A Zn atom (bonded to 4 O; 3.33 Å from the defect) at interstitial H (charge -1; as a hydroxyl; nearest metals Zn at 2.3 Å, Zn at 2.4 Å, Ga at 2.6 Å, Zn at 2.9 Å and Ga at 2.9 Å) in amorphous Ga-Zn mixed oxide with a molar Ga-to-Zn ratio of 1:1 was studied in r2SCAN (remark: such values missed their lab check; a learned potential made the glass; metals trap two of the electrons; includes a lasting rearrangement of the glass), where its ⁶⁷Zn NQCC (C_Q) equals 36.7 MHz and its quadrupolar asymmetry parameter η$_Q$ equals 0.76.
A Zn atom (with a share of the trapped electrons; neighbours O at 1.98, 2.01 and 2.09 Å; nearest metal Ga at 2.46 Å; 1.54 Å from the defect) at an O vacancy (charge 0; the missing O was bonded to 1 Ga and 2 Zn; nearest metals Ga at 1.5 Å, Zn at 1.5 Å, Zn at 1.9 Å, Ga at 3.0 Å and Zn at 3.3 Å) in amorphous Ga-Zn mixed oxide with a molar Ga-to-Zn ratio of 1:2 was studied in r2SCAN (remark: such values missed their lab check; a learned potential made the glass), where its ⁶⁷Zn NQCC (C_Q) equals 20.4 MHz and its quadrupolar asymmetry parameter η$_Q$ equals 0.66.
A Zn atom (bonded to 4 O; 3.83 Å from the defect) at an O vacancy holding one H (charge -1; as H on metal; the missing O was bonded to 1 Ga and 3 Zn; nearest metals Ga at 1.7 Å, Zn at 1.8 Å, Zn at 2.3 Å, Zn at 2.6 Å and Zn at 3.1 Å) in amorphous Ga-Zn mixed oxide with a molar Ga-to-Zn ratio of 1:5 was studied in LAK on r2SCAN geometries (remark: such values missed their lab check; a learned potential made the glass; it may ionize in a larger cell; metals trap two of the electrons, and in HSE06 such forms are almost never as stable as charge +1; the sign means little, as η is near 1), where its ⁶⁷Zn NQCC (C_Q) equals -21.7 MHz.
Within LAK on r2SCAN geometries, a Zn atom (bonded to 4 O at 1.93 to 2.00 Å) in amorphous In-Zn mixed oxide with a molar In-to-Zn ratio of 1:2 (defect-free quenched configuration #4) (remark: such values missed their lab check; a learned potential made the glass) is found to have a ⁶⁷Zn NQCC (C_Q) of -14.4 MHz.
Within LAK on r2SCAN geometries, a Zn atom (bonded to 5 O; to 4 O without the defect; 2.45 Å from the defect) at interstitial H (charge -1; as a hydroxyl; nearest metals Zn at 2.5 Å, Ga at 2.5 Å, Ga at 2.5 Å, Ga at 2.6 Å and Ga at 2.8 Å) in amorphous Ga-Zn oxide (Ga:Zn = 5:1) (remark: such values missed their lab check; a learned potential made the glass; metals trap two of the electrons; includes a lasting rearrangement of the glass) is found to have a ⁶⁷Zn NQCC (C_Q) of -19.0 MHz.
Within LAK on r2SCAN geometries, a Zn atom (bonded to 4 O; 3.76 Å from the defect) at interstitial H (charge -1; as a hydroxyl; nearest metals Zn at 2.4 Å, Zn at 2.5 Å, Zn at 2.7 Å, Zn at 2.8 Å and Zn at 2.8 Å) in amorphous In-Zn oxide (In:Zn = 1:5) (remark: such values missed their lab check; a learned potential made the glass; it may ionize in a larger cell; metals trap two of the electrons, and in HSE06 such forms are almost never as stable as charge +1) is found to have a ⁶⁷Zn NQCC (C_Q) of -27.9 MHz.
Within LAK on r2SCAN geometries, a Zn atom (bonded to 5 O at 1.92 to 2.28 Å) in amorphous phase of In-Ga-Zn-O with 4:1:1 cation stoichiometry (defect-free quenched configuration #6) (remark: such values missed their lab check; a learned potential made the glass) is found to have a ⁶⁷Zn NQCC (C_Q) of -24.9 MHz.
A Zn atom (bonded to 4 O; 3.87 Å from the defect) at an O vacancy (charge 0; the missing O was bonded to 1 In, 1 Ga and 2 Zn; nearest metals Zn at 1.6 Å, Zn at 1.6 Å, In at 2.0 Å, Ga at 2.3 Å and Zn at 3.3 Å) in amorphous phase of In-Ga-Zn-O with 2:1:3 cation stoichiometry was studied in r2SCAN (remark: such values missed their lab check; a learned potential made the glass), where its ⁶⁷Zn NQCC (C_Q) equals -28.8 MHz and its quadrupolar asymmetry parameter η$_Q$ equals 0.56.
A Zn atom (bonded to 4 O; to 3 O without the defect; 2.46 Å from the defect) at interstitial H (charge -1; as a hydroxyl; nearest metals Zn at 2.3 Å, Zn at 2.4 Å, Zn at 2.5 Å, In at 2.9 Å and Zn at 2.9 Å) in amorphous phase of In-Ga-Zn-O with 5:1:6 cation stoichiometry was studied in r2SCAN (remark: such values missed their lab check; a learned potential made the glass; it may ionize in a larger cell; metals trap two of the electrons, and in HSE06 such forms are almost never as stable as charge +1; includes a lasting rearrangement of the glass), where its ⁶⁷Zn NQCC (C_Q) equals 32.3 MHz and its quadrupolar asymmetry parameter η$_Q$ equals 0.47.
Within LAK on r2SCAN geometries, a Zn atom (bonded to 3 O and 1 H; to 4 O without the defect; 1.95 Å from the defect) at an O vacancy holding two H (charge 0; as two H on metals; the missing O was bonded to 2 In, 1 Ga and 1 Zn; nearest metals In at 2.0 Å, Ga at 2.3 Å, Zn at 2.6 Å, In at 2.6 Å and Zn at 3.5 Å) in amorphous InGaZnO4 of low density (4.75 g/cm³) (remark: such values missed their lab check; a learned potential made the glass; includes a lasting rearrangement of the glass) is found to have a ⁶⁷Zn NQCC (C_Q) of 34.4 MHz.
Within r2SCAN, a Zn atom (bonded to 4 O; 3.14 Å from the defect) at interstitial H (charge -1; as H on metal; nearest metals Zn at 1.6 Å, Zn at 1.9 Å, In at 2.2 Å, Zn at 3.0 Å and Zn at 3.1 Å) in amorphous In-Zn mixed oxide with a molar In-to-Zn ratio of 1:3 (remark: such values missed their lab check; a learned potential made the glass; usually not the lowest form at this charge) is found to have a ⁶⁷Zn NQCC (C_Q) of 19.7 MHz and a quadrupolar asymmetry parameter η$_Q$ of 0.11.
A Zn atom (bonded to 4 O; 3.72 Å from the defect) at interstitial H (charge -1; as H on metal; nearest metals Ga at 1.8 Å, In at 1.9 Å, Ga at 3.1 Å, Ga at 3.3 Å and Ga at 3.3 Å) in amorphous phase of In-Ga-Zn-O with 1:3:2 cation stoichiometry was studied in HSE06 on r2SCAN geometries (remark: such values missed their lab check; a learned potential made the glass; usually not the lowest form at this charge; includes a lasting rearrangement of the glass), where its ⁶⁷Zn NQCC (C_Q) equals 23.3 MHz.